amorphous In-Ga-Zn oxide (In:Ga:Zn = 3:2:1), O atom (bonded to 3 In and 1 Ga; 3.31 Å from the defect) at an O vacancy (charge +2; the missing O was bonded to 1 Ga and 3 Zn; nearest metals Zn at 2.4 Å, Zn at 2.5 Å, Zn at 2.6 Å, Ga at 2.7 Å and In at 3.1 Å) / LAK on r2SCAN geometries (remark: such values missed their lab check; a learned potential made the glass) / nuclear quadrupole coupling constant C_Q of ¹⁷O: 3.44 MHz
cubic SrTiO$_3$, Cd$_{\mathrm{Sr}}$, best-case growth conditions for incorporation, μ_Cd = -1.42 eV and μ_Sr = -5.91 eV with the elemental standard states as zero / r2SCAN with HSE06 band edges (remark: not checked against measurements) / energy of formation for net charge +2 with the electron chemical potential at the VBM: -0.49 eV / energy of formation for net charge 0 with the electron chemical potential at the VBM: 0.75 eV / defect formation energy at mid-gap: 0.75 eV